DFT results

We ran harmonic transition-state theory on RPBE//rev-vdW-DF2 on Al(CH3)3* → Al(CH3)2* + CH3* on Ru(0001) precovered with 13.8 Al atoms/nm² (1.02 nm² cell) (remark: the surface itself rearranges; may be too fast, as any rise to the separated fragments isn't counted) and found that its common logarithm of the reaction probability per molecule striking the surface from the gas at 300 °C is -7.1.

We ran harmonic transition-state theory on r²SCAN+rVV10//rev-vdW-DF2 on HCl* → Cl* + H* on C-precovered Mo(110) (5.3 C/nm²) (1.12 nm² cell) (remark: the same calculation in rev-vdW-DF2 missed its lab check on clean surfaces' barriers; the layer has a lower arrangement that the search missed; any barrier to entering the layer is left out; the saddle is mainly another motion than the bond's breaking) and found that its log10 of the reactive sticking coefficient at 300 °C, neglecting site blocking by the layer is 0.0.